First-principles data

ordered PbS<sub>0.5</sub>Te<sub>0.5</sub> (space group #160), (11-20) slab, 6.4 Å slab / HSE / average nearest-neighbor distance ⟨d<sub>NN</sub>⟩: 2.783 Å / film thickness (nucleus to nucleus): 4.590 Å / minimum interatomic distance: 2.616 Å
VMoRu (space group P4/nmm), (001) surface, 9.2 Å film / r²SCAN / average nearest-neighbor distance ⟨d<sub>NN</sub>⟩: 2.529 Å / film thickness (nucleus to nucleus): 7.268 Å / minimum interatomic distance: 2.474 Å